Simulation summary

When Ca11Cd(O2)6F12 [#1] is calculated with HSE06, the computed E_g is 5.04 eV.